First-principles data

Formula; Space group; System; Functional; Remark; Result
the I2 stacking fault on (0001) in a random wurtzite Zn0.833Cd0.167O alloy; -; without segregation; HSE06 on r2SCAN geometries; the same calculation in r2SCAN missed its lab check; γSF 81.3 mJ/m²
wurtzite ZnO; P6_3mc; Li(Zn)-Cu(Zn) complex, charge-state-specific ground-state geometry; DD-r2SCAN; not checked against measurements; "lowest of the three principal elastic dipole components, charge -1, Fermi level pinned to the VBM (positive = lattice dilation) -4.0 eV; middle eigenvalue of the elastic dipole tensor, charge state -1, EF at the valence band maximum (positive for lattice expansion) -3.2 eV; maximum eigenvalue of the elastic dipole tensor Pij for q = -1 and EF = E_VBM (positive = expansive) -3.2 eV"
elementary step N2* → 2 N* on RhAl(110) with mixed Al/Rh termination; -; -; harmonic transition-state theory on RPBE//rev-vdW-DF2; a much lower path may exist; "log10 of the forward rate constant in s⁻¹ at 200 °C -26.0; log10 of the forward rate constant in s⁻¹ at 300 °C -19.4; log10 of the forward rate constant in s⁻¹ at 400 °C -14.8; log10 of the backward rate constant in site⁻¹ s⁻¹ at 300 °C and unit coverages -6.8; log10 of the fraction of gas-phase collisions with the surface that lead to reaction at 300 °C -33.7"
NH2 adsorbed on bare CoSi2(111), ending in a Si-Co-Si trilayer; -; coverage 0.91 per nm², intact; vdW-DF2; -; shortest interfacial N-Si bond, adsorbate N to substrate Si 1.80 angstrom
D022 NbPd3; I4/mmm; r2SCAN structure; r2SCAN + Boltzmann transport with a constant relaxation time; this method missed its lab check on Hall coefficients for a constant mean free path; "low-field Hall coefficient R0 for H ∥ a at T = 295 K 2.66 ×10⁻¹⁰ m³/C; weak-field ordinary Hall constant at 295 K for a c-axis field (positive if hole-like) 4.32 ×10⁻¹⁰ m³/C; orientation-averaged normal Hall coefficient at 295 K (low field, negative for n-type conduction) 3.21 ×10⁻¹⁰ m³/C"
a shorted capacitor of polar (Pca21) Hf0.5Zr0.5O2 (001) between N-ended NbN(111) electrodes; -; 8 cation planes thick, ordered alloy, rock-salt NbN strained to fit the film, abrupt single-domain model, polarization counted from cubic fluorite; PBEsol with a finer k-mesh on r2SCAN+rVV10 geometries; "the same calculation in HSE06 missed its lab check; an electrode reconstructed"; "Schottky barrier for electrons ΦBn (P away from the contact) 1.83 eV; conduction-band offset from the electrode Fermi level (P toward the interface) 3.11 eV; p-type Schottky barrier with polarisation pointing away from the interface 2.29 eV; hole SBH at the interface on the head side of the polarization vector 1.01 eV"
gas-phase reaction Ir(EtCp)(CO)2 → Ir(CO)2 + EtCp; -; -; PBE0-D3(BJ); -; "min. d(Ir-C) to the dissociating ligand, reactant structure 2.237 angstrom; largest Ir-C separation between the centre and the leaving ligand in the reactant 2.295 angstrom; total Wiberg-Mayer bond order to the leaving ligand 1.05; Bader fragment charge of the leaving ligand before dissociation -0.15 e; De (frozen fragment geometries) 514 kJ mol⁻¹"
clean (100) surface of TiN; -; "reaction RuCp2 → C10H9Ru* + H* (by C-H scission, with the H going to the surface's N; RuCp2 = bis(cyclopentadienyl)ruthenium) at a full inhibitor layer of acetic acid (bound by AcOH → C2H3O2* + ½ H2; 5.6 per nm²), 1.78 nm² surface unit cell, gas-phase pressure of 10 Pa"; transition-state theory on rev-vdW-DF2//r2SCAN+rVV10; "not checked against measurements; a higher saddle may lie on the way; with estimated vibrations"; "Arrhenius activation energy referenced to the adsorbed state at 250 °C 3.43 eV; common logarithm of the forward reaction rate coefficient (per second, from the adsorbed state) at 250 °C -20.3; log₁₀ of the forward reaction rate per surface site (s⁻¹) at 250 °C, back reaction ignored -29.6"
Ge; Fd-3m; Sn_Ge at the ISF on the (111) plane, charge state 0; r2SCAN (VASP); -; ΔV_rel at a site remote from the fault plane 10.8 Å³
bare Ir(111); -; "surface Ir atom (bonded to 9 Ir, and to Hf of the adsorbate; level with the adsorbate-free surface's top heavy atom; one of 2 alike) beside the adsorbed product of the step HfCl4 → HfCl3* + Cl*, coverage 0.98 per nm²"; r2SCAN+rVV10; the product may have lower forms; "shortest Ir-Ir bond distance 2.65 angstrom; longest Ir-Ir bond distance 2.78 angstrom; Ir–Hf bond length to the adsorbate 2.92 angstrom"
P21/c HfO2 with 3.12% of the cations replaced by Sn; -; zero pressure, one Hf31SnO64 SQS; HSE; not checked against measurements; computed VBM–CBM gap (counting any defect levels) 5.46 eV
zinc-blende AlAs; F-43m; Ga(Al) defect, N_defect = 1E+20 cm-3, zero defect charge; HSE06 (partly with r2SCAN force constants) + T-matrix and Boltzmann transport; the same calculation in r2SCAN missed its lab check; "κL (300 K, defect mass perturbation only) 63.6 W/m·K; κL (300 K, defect IFC perturbation only) 97.8 W/m·K"
H2 on Si-terminated tetragonal WSi2(112); -; -; rev-vdW-DF2; -; d_H–H of the adsorbed species 0.75 angstrom
Pca2₁ Hf0.5Zr0.5O2 with 9.38% Ge on the cation sites; -; unstressed, one Zr15Hf14Ge3O64 special quasi-random structure, single-domain, long axis labelled 1, positive 3 along the polarization relative to the fluorite parent phase; r2SCAN+rVV10; not checked against measurements; d33,f of a substrate-clamped film along the c axis -5.09 pm/V
the gas-phase dissociation MoCl(NCMe)2 → Mo(NCMe)2 + Cl; -; NCMe: acetonitrile; ωB97M-V//ωB97X-D3(BJ); not checked against measurements; bond strength (BDE, 0 K) 4.46 eV
isolated Mn⁰–Os⁰ atom pair; -; most stable electronic state found, E = 0 for the dissociated atoms; scalar-relativistic Hartree-Fock; "not checked against measurements; lacks spin-orbit coupling, which matters here"; "interatomic potential energy U(r) at r = 1 Å 139.2 eV; interatomic potential energy U(r) at r = 1.1 Å 85.36 eV; interatomic potential energy U(r) at r = 1.2 Å 53.42 eV; interatomic potential energy U(r) at r = 1.3 Å 34.60 eV; interatomic potential energy U(r) at r = 1.4 Å 23.65 eV; interatomic potential energy U(r) at r = 1.5 Å 17.11 eV"
bare Ru(0001) as against amorphous Ta2O5 with 4.7 × 10¹⁴ OH/cm²; -; "initial uptake of bis(ethylcyclopentadienyl)ruthenium after the inhibitor (dimethylamino)trimethylsilane (100 Pa; a full layer wherever it stays), precursor partial pressure 10 Pa"; transition-state theory on r2SCAN+rVV10 (no better than guessing on published processes); "this method missed its lab check on sticking probabilities; first steps on ideal surfaces, not a film's selectivity; one patch of a glass that a learned potential made; the slab has a lower form; this approach missed its lab check on selectivity; uptake on Ru(0001) is rough"; base-10 logarithm of the uptake rate on Ru(0001) relative to Ta2O5 at 150 °C 70.0
bare (111)-oriented copper surface; -; "C atom (bonded to 3 H and N; one of 2 alike) of intact adsorbed HNMe2, adsorbate coverage of 1.14 per nm²"; PBEsol ΔSCF on r2SCAN+rVV10 geometries; its lab check passed, but had no case like this; EB(C 1s) (EF = 0, calibrated to one experimental line) 285.70 eV
slab model of the orthorhombic Pca21 ZrO2 (111) surface (free-standing, 5 cation layers); -; polar axis along c, 1 HCl adsorbed on each surface per 46 Å² cell; r2SCAN+rVV10; "not checked against measurements; it may have no barrier to the lower form; only metastable"; "bond length averaged over cation layer 1 counting inward from the face toward which the polarization points 2.142 angstrom; bond length averaged over cation layer 2 counting inward from the face toward which the polarization points 2.133 angstrom; bond length averaged over cation layer 3 counting inward from the face toward which the polarization points 2.137 angstrom; bond length averaged over cation layer 4 counting inward from the face toward which the polarization points 2.134 angstrom; bond length averaged over cation layer 5 counting inward from the face toward which the polarization points 2.145 angstrom"
W (110), bare; -; "reaction HfCp(NMe2)3 → C11H22HfN3* + H* (by C-H scission; HfCp(NMe2)3 = (cyclopentadienyl)tris(dimethylamido)hafnium) at a full inhibitor layer of trimethylamine (bound by NMe3 → C3H8N* + ½ H2; 3.4 per nm²), 1.48 nm² surface unit cell, gas-phase pressure of 10 Pa"; transition-state theory on optB88-vdW//r2SCAN+rVV10; "not checked against measurements; a product has no bond to the surface, and might desorb; assumes that the H is carried off; the inhibitors move aside, over an unknown barrier; with estimated vibrations"; "log10(net TOF / s⁻¹) at 150 °C, without competing reactions -15.7; log10(net TOF / s⁻¹) at 250 °C, without competing reactions -14.0; log10(net TOF / s⁻¹) at 350 °C, without competing reactions -12.9"
reduced-density amorphous InGaZnO4 (ρ = 5.24 g cm⁻³); -; "O atom (bonded to 1 In, 1 Ga and 1 Zn; 2.15 Å from the defect) at interstitial H (charge -1; as a hydroxyl; nearest metals In at 2.5 Å, In at 2.7 Å, Zn at 2.8 Å, In at 2.8 Å and In at 3.1 Å)"; r²SCAN; "such values missed their lab check; a learned potential made the glass; metals trap two of the electrons, and in HSE06 such forms are almost never as stable as charge +1; includes a lasting rearrangement of the glass"; "NQCC C_Q for ¹⁷O 5.02 MHz; quadrupolar asymmetry parameter ηQ 0.60"
gas-phase ion-pair formation e⁻ + ZrCp(NMe2) → ZrCp⁺ + NMe2⁻ + e⁻; -; -; ωB97M-V//ωB97X-D3(BJ); not checked against measurements; thermochemical threshold at 0 K 8.69 eV
sapphire (Al2O3); -; Ta(Al) defect, charge +2, atom: Al with 6 O at 1.81 to 2.07 Å, 2.8 Å from the defect; HSE06 ΔSCF on r2SCAN geometries; such values missed their lab check, which had only other elements; Al 2p core-electron binding energy shift (ΔCEBE) relative to the pristine lattice 1.11 eV
bare Ru(0001) versus methylated amorphous SiO2 (a model of SiOCH), with 2.8 Si-CH3 and 1.4 OH per nm²; -; "initial uptake of bis(ethylcyclopentadienyl)ruthenium after the inhibitor iodoethane (100 Pa; a layer with a one-molecule gap in each cell wherever it stays), precursor at 10 Pa"; transition-state theory on optB88-vdW//r2SCAN+rVV10 (no better than guessing on published processes); "r2SCAN+rVV10 missed its lab check on sticking probabilities; first steps on ideal surfaces, not a film's selectivity; one patch of a glass that a learned potential made; the limits are for a further step that takes 1 s or no time; the slab may have a lower form; this approach missed its lab check on selectivity; uptake on Ru(0001) may be too high; uptake on SiOCH may be too high"; "minimum log10 ratio of the uptake rate on Ru(0001) to that on SiOCH at 150 °C 14.4; upper bound for the uptake rate on Ru(0001) relative to that on SiOCH, as log10, at 150 °C 18.1"
PtSi; Pnma; slip along [001] on the (010) plane, glide-plane interlayer distance 1.80 Å, b the shortest and c the longest cell axis; RPBE on r2SCAN geometries; not checked against measurements; γus (normal relaxation only) 1424 mJ/m²
adsorbate-free Si(100) with buckled Si-Si dimers in a p(2×2) arrangement; -; I atom (bonded to Si of the surface) of reacted HI (split into I (on Si) and H (on Si)), adsorbate coverage of 0.85 per nm²; r2SCAN on r2SCAN+rVV10 geometries; other products may be lower; "initial-state Bader charge of I (no core hole) -0.54 e; q_Bader(I) with the core hole (hole charge included) 0.09 e; extra electrons in the adsorbate's Bader volumes with the core hole relative to the ground state (overestimate of charge transfer) 0.38"
beta-Si3N4; -; O(i)-O(i) complex, charge -1, spin 1/2, about C1 symmetry, nucleus: N with 1 N at 1.36 Å and 2 Si at 1.73 to 1.75 Å, 1.36 Å from the atom with the most spin; PBEsol on HSE06 geometries; the sign means little, as η is near 1; CQ(¹⁴N) -4.23 MHz
reaction Ni(cyclo[CCHCHCHCH])(Cp)* → Ni(Cp)* + cyclo[CCHCHCHCH]* on Ni-terminated δ-Ni2Si(100) (axes b < a < c); -; -; optB88-vdW//rev-vdW-DF2; the same calculation in rev-vdW-DF2 missed its lab check; reaction barrier measured from the adsorbed reactant 0.59 eV
Na and Ga co-doped wurtzite ZnO (4.17% and 4.17% of cation sites, respectively); -; zero pressure, one Zn44Na2Ga2O48 SQS; r2SCAN+rVV10; not checked against measurements; "unit-cell parameter a 3.236 angstrom; c lattice parameter 5.205 angstrom"
the gas-phase reaction GaCl3(NMe3) → GaCl3 + NMe3; -; -; ωB97M(2)//PBE0-D3(BJ); this method missed its lab check; ΔH_diss(298 K) of the bond 166.1 kJ mol⁻¹
gaseous ZrOBr2; -; name: dibromooxozirconium; CCSD(T)//ωB97X-D3(BJ); not checked against measurements; "vertical IP 10.99 eV; IE_ad 10.16 eV; vertical electron affinity 1.98 eV; electron affinity E(optimized neutral) − E(optimized anion) 2.17 eV; anion vertical detachment energy 2.22 eV"
HCl-mediated Ge–O bond cleavage of GeH3-OH in water; -; associative mechanism, 3 additional explicit waters, preformed etchant complex at 1 mol/L; ωB97M-V/SMD//B3LYP-D4; "this method missed its lab check; the change with temperature is unreliable"; "largest free energy barrier at 80 °C measured from the reactants or any preceding minimum 34.5 kJ mol⁻¹; log10 k (Eyring, per bond, k in s⁻¹, 80 °C, 1 M preassociated etchant) 7.8"